{"compound": "ordered TaNiGe₀.₅Si₀.₅", "space_group": "Pmc2₁", "system": "substitutional Al on the Si site, 1/4 substitution", "method": "optPBE-vdW", "density of states within about 0.4 eV of the Fermi energy [states/eV per atom]": 0.581}
{"compound": "Hf₄ZnGaN₂", "space_group": "P6̄m2", "method": "HSE12s", "density of states within about 0.4 eV of the Fermi energy [states/eV per atom]": 0.252}
{"compound": "full-Heusler MnCo₂Ge", "method": "AM05", "density of states within about 0.4 eV of the Fermi energy [states/eV per atom]": 0.454, "electron spin polarization in an energy window around E_F [%]": 49.48, "largest local magnetic moment (spin contribution) [μB]": 2.924, "lab value": "ordered moment 3.6 μB (L21, for Mn)"}
{"compound": "NbV₂", "space_group": "P6₃/mmc", "system": "substitutional Ti on the vanadium site (6-fold site), 1/24 substitution", "method": "PBEsol", "density of states within about 0.4 eV of the Fermi energy [states/eV per atom]": 1.050}
{"compound": "L12 FePd₃", "system": "substitutional Cu on the Pd site, 1/24 substitution", "method": "PBEsol", "density of states within about 0.4 eV of the Fermi energy [states/eV per atom]": 1.025, "electron spin polarization in an energy window around E_F [%]": -53.54, "total magnetization of the cell [μB]": 33.15, "largest local magnetic moment (spin contribution) [μB]": 3.297}
{"compound": "HfZr3Ti4N8", "space_group": "R3m", "system": "V substituting for Ti (site 3 of 4), 25% V", "method": "MS-B86bl", "density of states within about 0.4 eV of the Fermi energy [states/eV per atom]": 0.438}
{"compound": "IrCo₆Ni", "space_group": "P6̄m2", "system": "neutral Co vacancy defect (site 2 of 2), 24-atom simulation cell", "method": "r2SCAN", "density of states within about 0.4 eV of the Fermi energy [states/eV per atom]": 0.838, "electron spin polarization in an energy window around E_F [%]": -59.30, "total magnetization of the cell [μB]": 35.57, "largest local magnetic moment (spin contribution) [μB]": 1.996}
{"compound": "Sr₃FeSn₂O₉", "space_group": "P3̄m1", "method": "MS-PBEl", "density of states within about 0.4 eV of the Fermi energy [states/eV per atom]": 0.172, "electron spin polarization in an energy window around E_F [%]": -96.09, "largest local magnetic moment (spin contribution) [μB]": 1.696}
{"compound": "CaNbO₃", "space_group": "R3̄m", "method": "r2SCAN", "density of states within about 0.4 eV of the Fermi energy [states/eV per atom]": 0.239}
{"compound": "Nb₂MoSi₂", "space_group": "P4/mbm", "system": "neutral Nb antisite on the Mo site, 30-atom simulation cell", "method": "LDA", "density of states within about 0.4 eV of the Fermi energy [states/eV per atom]": 0.634}
{"compound": "MgZnSn", "space_group": "Cmc2₁", "system": "substitutional In on the Zn site, 1/8 substitution", "method": "GAM", "density of states within about 0.4 eV of the Fermi energy [states/eV per atom]": 0.335}
{"compound": "Sr5Tl3", "space_group": "Fmmm", "system": "Ga substituting for Tl (10-fold site), 1 in 12", "method": "HSE06", "density of states within about 0.4 eV of the Fermi energy [states/eV per atom]": 0.850}